Calculated properties

YPt2Sn (0001) (space group P63/mmc), half a plane of Pt termination above Y by r²SCAN => workfunction 3.55 eV
La21Mn8Sn7C12 (110) (space group Fm-3m), 2 Sn termination above 2 La and 5 La by r²SCAN => workfunction 3.09 eV
zirconium tin carbide MAX phase (0001), Sn termination above Zr by r²SCAN => workfunction 5.15 eV
LaPdSn (11-21) (space group P-62m), 2 Pd termination above 2 La by r²SCAN => workfunction 3.16 eV
Y2RhB10 (100) (space group Pbam), half a plane of B termination above Y by r²SCAN => workfunction 4.02 eV
SrAu2Si2 (space group I4/mmm), (001) surface, ending in Si over 2 Au by r²SCAN => workfunction 4.67 eV
Ca2MnAlO5 (100) (space group Ima2), Ca termination above O by r²SCAN => workfunction 2.96 eV
Zr3Ru4Sb (10-11) (space group R-3m), Sb termination above Ru by r²SCAN => workfunction 4.13 eV